Ra2ScO3F (I4mm) by r2SCAN -> r.m.s. amplitude of thermal vibration of F along the c-axis at T = 298 K 0.104 Å, F RMS displacement ⊥ c at 298 K 0.130 Å
RbZr2(PO4)3 (R-3c) by r2SCAN -> r.m.s. amplitude of thermal vibration of Rb along the c-axis at T = 298 K 0.086 Å, Rb RMS displacement ⊥ c at 298 K 0.224 Å, r.m.s. amplitude of thermal vibration of Zr along the c-axis at T = 298 K 0.060 Å, Zr RMS displacement ⊥ c at 298 K 0.068 Å, r.m.s. amplitude of thermal vibration of P along the c-axis at T = 298 K 0.070 Å, P RMS displacement ⊥ c at 298 K 0.073 Å
NbO₈RhSr₄ (Cmmm) by r2SCAN -> Sr a-axis RMS displacement at 298 K 0.092 Å, b-axis RMS displacement of Sr at 298 K 0.068 Å, r.m.s. amplitude of thermal vibration of Sr along the c-axis at T = 298 K 0.092 Å, Rh a-axis RMS displacement at 298 K 0.047 Å, b-axis RMS displacement of Rh at 298 K 0.057 Å, r.m.s. amplitude of thermal vibration of Rh along the c-axis at T = 298 K 0.048 Å
F₂Mn₂OSe₂Sr₂ (I4/mmm) by r2SCAN -> r.m.s. amplitude of thermal vibration of Se along the c-axis at T = 298 K 0.091 Å, Se RMS displacement ⊥ c at 298 K 0.100 Å, r.m.s. amplitude of thermal vibration of F along the c-axis at T = 298 K 0.116 Å, F RMS displacement ⊥ c at 298 K 0.098 Å
Ag4Ni3Sb2O10 (C2/m) by r2SCAN+U -> Sb a-axis RMS displacement at 298 K 0.062 Å, b-axis RMS displacement of Sb at 298 K 0.061 Å, r.m.s. amplitude of thermal vibration of Sb along the c-axis at T = 298 K 0.087 Å, O a-axis RMS displacement at 298 K 0.079 Å, b-axis RMS displacement of O at 298 K 0.080 Å, r.m.s. amplitude of thermal vibration of O along the c-axis at T = 298 K 0.094 Å
CaSnSr (Pnma) by r2SCAN -> Sn a-axis RMS displacement at 298 K 0.111 Å, b-axis RMS displacement of Sn at 298 K 0.102 Å, r.m.s. amplitude of thermal vibration of Sn along the c-axis at T = 298 K 0.107 Å
cotunnite-type stannous chloride (Pnma) by r2SCAN+rVV10 -> Sn a-axis RMS displacement at 298 K 0.206 Å, b-axis RMS displacement of Sn at 298 K 0.199 Å, r.m.s. amplitude of thermal vibration of Sn along the c-axis at T = 298 K 0.160 Å, Cl a-axis RMS displacement at 298 K 0.158 Å, b-axis RMS displacement of Cl at 298 K 0.171 Å, r.m.s. amplitude of thermal vibration of Cl along the c-axis at T = 298 K 0.163 Å
barium nitride hydride (R-3m) by r2SCAN -> r.m.s. amplitude of thermal vibration of Ba along the c-axis at T = 298 K 0.112 Å, Ba RMS displacement ⊥ c at 298 K 0.119 Å, r.m.s. amplitude of thermal vibration of N along the c-axis at T = 298 K 0.152 Å, N RMS displacement ⊥ c at 298 K 0.134 Å, r.m.s. amplitude of thermal vibration of H along the c-axis at T = 298 K 0.185 Å, H RMS displacement ⊥ c at 298 K 0.207 Å
Cs3B6H12S4Br (P63mc) by r2SCAN -> r.m.s. amplitude of thermal vibration of Cs along the c-axis at T = 298 K 0.164 Å, Cs RMS displacement ⊥ c at 298 K 0.180 Å, r.m.s. amplitude of thermal vibration of B along the c-axis at T = 298 K 0.152 Å, B RMS displacement ⊥ c at 298 K 0.154 Å, r.m.s. amplitude of thermal vibration of H along the c-axis at T = 298 K 0.214 Å, H RMS displacement ⊥ c at 298 K 0.216 Å
Li₂SO₄·H₂O (P2₁) by r2SCAN -> S a-axis RMS displacement at 298 K 0.104 Å, b-axis RMS displacement of S at 298 K 0.099 Å, r.m.s. amplitude of thermal vibration of S along the c-axis at T = 298 K 0.094 Å, O a-axis RMS displacement at 298 K 0.135 Å, b-axis RMS displacement of O at 298 K 0.137 Å, r.m.s. amplitude of thermal vibration of O along the c-axis at T = 298 K 0.133 Å
thallium chromate (C2/m) by r2SCAN -> Tl a-axis RMS displacement at 298 K 0.184 Å, b-axis RMS displacement of Tl at 298 K 0.193 Å, r.m.s. amplitude of thermal vibration of Tl along the c-axis at T = 298 K 0.185 Å, Cr a-axis RMS displacement at 298 K 0.148 Å, b-axis RMS displacement of Cr at 298 K 0.138 Å, r.m.s. amplitude of thermal vibration of Cr along the c-axis at T = 298 K 0.160 Å
Ca₅O₆Zn (C2/m) by r2SCAN -> Ca a-axis RMS displacement at 298 K 0.073 Å, b-axis RMS displacement of Ca at 298 K 0.072 Å, r.m.s. amplitude of thermal vibration of Ca along the c-axis at T = 298 K 0.073 Å, Zn a-axis RMS displacement at 298 K 0.140 Å, b-axis RMS displacement of Zn at 298 K 0.160 Å, r.m.s. amplitude of thermal vibration of Zn along the c-axis at T = 298 K 0.137 Å
potassium hexafluorohafnate (C2/c) by r2SCAN -> F a-axis RMS displacement at 298 K 0.125 Å, b-axis RMS displacement of F at 298 K 0.119 Å, r.m.s. amplitude of thermal vibration of F along the c-axis at T = 298 K 0.132 Å
AgCa₂Pd₂ (Immm) by r2SCAN -> Ca a-axis RMS displacement at 298 K 0.116 Å, b-axis RMS displacement of Ca at 298 K 0.113 Å, r.m.s. amplitude of thermal vibration of Ca along the c-axis at T = 298 K 0.102 Å, Pd a-axis RMS displacement at 298 K 0.106 Å, b-axis RMS displacement of Pd at 298 K 0.109 Å, r.m.s. amplitude of thermal vibration of Pd along the c-axis at T = 298 K 0.110 Å
CaNiO₈Pt₃ (R-3m) by r2SCAN+U -> r.m.s. amplitude of thermal vibration of Ca along the c-axis at T = 298 K 0.098 Å, Ca RMS displacement ⊥ c at 298 K 0.099 Å, r.m.s. amplitude of thermal vibration of Ni along the c-axis at T = 298 K 0.112 Å, Ni RMS displacement ⊥ c at 298 K 0.063 Å, r.m.s. amplitude of thermal vibration of Pt along the c-axis at T = 298 K 0.101 Å, Pt RMS displacement ⊥ c at 298 K 0.051 Å
CaFe₄O₆ (Cmcm) by r2SCAN+U -> O a-axis RMS displacement at 298 K 0.076 Å, b-axis RMS displacement of O at 298 K 0.078 Å, r.m.s. amplitude of thermal vibration of O along the c-axis at T = 298 K 0.078 Å